Computed values

Ta2CrIr (P4/mmm, #123) (-1.2% equibiaxial strain in (001)) was studied in r²SCAN, where its mean density of states in a window of roughly ±0.2 eV centred on EF equals 0.631 states/eV per atom, its average Fermi velocity equals 3.896 10⁵ m/s, its total energy per atom referenced to zero strain equals 3.283 meV atom⁻¹ and its avg. in-plane stress (+ = tension) equals -2.773 GPa.
Within r²SCAN, GaAl5P5As (Cm, #8) (+2% equibiaxial strain in (001)) (remark: without LO-TO splitting) is found to have a highest optical phonon frequency at Γ of 438 cm⁻¹.